Calculated properties

## La6Ir2PtNi intermetallic [R3, rhombohedral], neutral H_i, 30-site supercell, all Δμ = 0 relative to the elemental phases
optB88-vdW results
remark: doubtful: it includes the strain energy of another functional's geometry
E_f: -0.80 eV

## AuCu3Zn4 intermetallic [P4/mmm, tetragonal]
DFT (r2SCAN) results
lattice parameter a: 3.873 Å
lattice constant c: 7.090 Å